Crystal; Case; Theory; Remark; Result
gas-phase ion-pair formation e⁻ + Al(SiMe3)Cl → AlCl⁻ + SiMe3⁺ + e⁻; -; ωB97M-V//ωB97X-D3(BJ); not checked against measurements; 0 K thermochemical limit for the reaction 6.99 eV
clean tungsten (110) surface; "HfCl4 adsorbed on a full inhibitor layer of butanethiol (bound by BuSH → C4H9* + S* + ½ H2; 2.7 per nm²), less one molecule per cell,, 1.48 nm² supercell, gas pressure 10 Pa"; transition-state theory on rev-vdW-DF2//r2SCAN+rVV10; "not checked against measurements; with estimated vibrations"; lg θ_eq for molecular adsorption at 250 °C, with no reactions considered 0.0